First-principles data

Ga2Al10As3P5Sb4 (space group Cm) by PBEsol → enthalpy of formation -0.29 eV/atom
Ti3Nb3Al10 (space group Cmmm), neutral Ti vacancy (next to 8 Al and 4 Ti), 32-atom cell by HISS → density of states within about 0.4 eV of the Fermi energy 0.353 states/eV per atom
Mn2Co3Ga (space group P-3m1) by HSEsol → density of states within about 0.4 eV of the Fermi energy 0.377 states/eV per atom, electron spin polarization in an energy window around E_F -24.03 %, maximum atom-resolved spin moment 3.540 Bohr magnetons
HfCo2BSi (space group I4mm) by HSE06 → calculated electronic band gap 0.00 eV
AgMnTiS4 (space group Imma), Pb substituting for Ag, 1 in 4 by r2SCAN → density of states within about 0.4 eV of the Fermi energy 0.326 states/eV per atom, M_tot per cell 0.005 Bohr magnetons, maximum atom-resolved spin moment 3.858 Bohr magnetons
Hg10SSeTe8 (space group P1), neutral V_Hg (site 2 of 10), vs. pure elements, 40 atoms/cell by SevenNet-l3i5 (machine-learned potential) → formation energy 0.60 eV
V4MoIr5(110) slab (space group P4/mmm), t_film = 5.8 Å by PBEsol → work function φ 4.92 eV
CuAlSeTe (space group Cc) by HSE06 → hole eff. mass (directional harmonic avg.) 0.348 m_0
HfTi2SiO8 (space group Imm2) by DD-r2SCANH → calculated max. energy gap near E_F 3.792 eV, calculated ε(lowest unoccupied) − ε(highest occupied) 3.792 eV
RbLiBr2 (space group Immm), (100) surface, 10.7 Å film by PBEsol+D3(BJ) → IP 5.89 eV
Pt9AgCu2 (space group P4/mmm), neutral V_Pt (site 4 of 4), vs. pure elements, 48 atoms/cell by SevenNet-l3i5 (machine-learned potential) → formation energy 0.89 eV
CoPdNi5 (space group R3m) by PBEsol → net magnetization 0.73 Bohr magnetons per atom